amorphous indium gallium oxide with an atomic In:Ga ratio of 2:1, In atom (bonded to 5 O; 3.33 Å from the defect) at an O vacancy (charge +2; the missing O was bonded to 3 In; nearest metals In at 2.3 Å, In at 2.6 Å, Ga at 2.9 Å, In at 3.3 Å and Ga at 3.4 Å)
functional: DFT-r2SCAN
remark: such values missed their lab check, which had only other elements; a learned potential made the glass
C_Q(¹¹⁵In): 245 MHz
quadrupole asymmetry parameter η: 0.33

amorphous indium zinc oxide with an atomic In:Zn ratio of 2:1, In atom (bonded to 6 O; to 5 O without the defect; 2.95 Å from the defect) at an O vacancy (charge +2; the missing O was bonded to 3 In; nearest metals In at 1.9 Å, In at 2.2 Å, In at 2.5 Å, In at 3.0 Å and In at 3.2 Å)
functional: HSE06 on r2SCAN geometries
remark: such values missed their lab check, which had only other elements; a learned potential made the glass
C_Q(¹¹⁵In): 152 MHz